r2SCAN+rVV10 predicts that ZrCl4 adsorbed on amorphous SiO2 with 4.1 Si-CH3 per nm² (coverage 0.69 per nm², intact) (remark: one small patch, and a learned potential made the glass; at best metastable, as a reacted form is lower in r2SCAN+rVV10) has a length of the shortest adsorbate-to-surface Zr-O bond of 2.39 Å and a largest change in Zr–Cl bond distance upon adsorption of 0.089 Å.

r2SCAN+rVV10 predicts that ZrCl4 adsorbed on amorphous Al2O3 with 7.2 OH per nm² (coverage 0.90 per nm², intact) (remark: one small patch, and a learned potential made the glass; the surface is metastable, as it has a lower form; a bond of the surface opens) has a length of the shortest adsorbate-to-surface Zr-O bond of 2.23 Å, a length of the shortest adsorbate-to-surface Cl-Al bond of 2.35 Å, a shortest H···Cl hydrogen-bond distance (surface O-H donor) of 2.51 Å and a largest change in Zr–Cl bond distance upon adsorption of 0.306 Å.